According to DFT-PBE, a substitutional carbon impurity at the nitrogen site (site 4 of 6) in SnAl6ZnN8 (space group Pm) (1 in every 16 substituted) has a total spin magnetic moment of the cell of 0.925 μB and a max. atomic spin moment m_s of 0.142 μB.
At the DFT-r2SCAN level, a substitutional tin impurity at the gallium site (site 2 of 3) in Nb3Ga3N8 (space group Pm) (1 in every 6 substituted) (remark: doubtful) shows a total spin magnetic moment of the cell of 0.481 μB and a max. atomic spin moment m_s of 0.190 μB.